DFT results

Calculations on the (11-20) surface of Ga5PAs2Sb2 (space group R3m) (4.1 Å film) with DFT (PBEsol) yield an E$_{surf}$ of 0.48 J m-2.